Computed values

- hydroxylated monoclinic HfO2(-111) surface with terminal and bridging OH densities of 2.3 and 2.3 nm⁻², respectively, reaction O-H* + SiMe3Cl → O-SiMe3* + HCl (first ligand exchange), periodic surface cell, 1.31 nm²: r²SCAN+rVV10 ZPE contribution to the adsorption energy of the precursor state before reaction 0.00 eV, ZPE(separated products) − ZPE(separated reactants) -0.13 eV